Computed values

- WRh [Pmma, orthorhombic], +2.4% biaxial strain in the (010) plane, other dimensions held: PBEsol minimum optical phonon frequency ω_min at the Γ point (imaginary modes negative) 71.55 cm⁻¹